Formula & Space group & Method & Remark & Result \\
\hline
film of ferroelectric orthorhombic ZrO₂(210) on orthorhombic ScAlN₂(100) [wurtzite (11-20)], coincidence cell 3 & - & r2SCAN+rVV10 & - & work of separation 2.01 J/m²; shortest distance across 1.81 Å; interface dipole -0.741 eV \\
film of olivine-type BeAl₂O₄(100) on TiO₂(101) (P4₂/mnm) & - & r2SCAN+rVV10 & - & work of separation 2.06 J/m²; shortest distance across 1.77 Å; interface dipole -0.477 eV \\
GaAs₁₋ₓSbₓ (x = 0.75)/AlAs₁₋ₓSbₓ (x = 0.75) heterojunction grown on GaSb(001) & - & HSE06 + SOC & - & electron barrier from the first layer into the second 0.557 eV; hole barrier from the first layer into the second 0.499 eV; theoretical first layer's gap 0.325 eV; theoretical second layer's gap 1.38 eV \\
film of bcc Na(110) on bct Pa(110), coincidence cell 2 & - & r2SCAN+rVV10 & - & work of separation 0.904 J/m²; shortest distance across 3.30 Å; contact potential -0.702 eV \\
W(110) on Ti-ended Ti3AlC2(0001) (312 MAX structure) & - & r2SCAN+rVV10 & - & work of separation 5.12 J/m²; work of adhesion (at most twice the metal's surface energy) 5.12 J/m²; contact angle 72.0 degrees; spacing 2.46 Å \\
P63/mmc Re(0001) on Fd-3m Gd2Ti2O7(110) & - & r2SCAN+rVV10 & - & shortest distance across 2.05 Å; interface dipole 1.78 eV \\
Pa-3 PdSb2(100) on Fm-3m TiN(100) & - & r2SCAN+rVV10 & - & work of separation 1.02 J/m²; shortest distance across 2.85 Å; contact potential 1.75 eV \\
film of tetragonal ScPO₄(110) on cubic BaSnO₃(100) & - & r2SCAN+rVV10 & - & work of separation 0.949 J/m²; shortest distance across 2.02 Å; interface dipole 1.53 eV \\
film of α-Al(111) on cementite-type Cr₃C(001) & - & r2SCAN+rVV10 & - & work of separation 4.07 J/m²; shortest distance across 2.44 Å; contact potential -0.352 eV \\
W3Mo13 & Amm2 & DFT (r2SCAN) & - & work of adhesion to MgO(001) by r2SCAN 0.59 J/m² \\
film of cubic ScAs(100) on zircon-type HfSiO₄(101) & - & r2SCAN+rVV10 & this method failed a lab check: work of separation & work of separation 1.05 J/m² \\
cubic CdS(110)/cubic TiNiSn(110) heterojunction & - & r2SCAN+rVV10 with HSE06 band edges & - & valence offset (film less substrate) -1.51 eV; conduction offset (film less substrate) 0.00337 eV \\